Calculated properties

[r2SCAN+rVV10//rev-vdW-DF2] scission of surface-bound SiH3SiH into surface-bound SiH3 and SiH on the Co/Si termination of CoSi(100) (remark: not checked against measurements; the slab's lower magnetic state isn't used): energy of reaction with all species adsorbed separately = 0.19 eV